BiKP2S6(001) surface (space group P21); DFT (r2SCAN); specific surface energy: 0.19 J/m2